First-principles data

HSE06 ΔSCF on r2SCAN+rVV10 geometries run on α-cristobalite SiO2(101) with 4.9 single silanols per nm², Cl atom (in Cl3HHfLaO2; bonded to Hf; one of 2 alike) of the adsorbed product of the step La-O-H* + HfCl4 → La-O-HfCl3* + HCl (earlier: LaCp3 binds at O-H and loses Cp as CpH, then H2O replaces the grafted group's Cp with OH, releasing CpH (twice)), coverage 0.61 per nm² (remark: its lab check passed, but had no case like this; the product may have lower forms) finished: core-level Cl 2p3/2 binding energy (from the vacuum level of the adsorbate-free surface, calibrated to one measured line) = 204.57 eV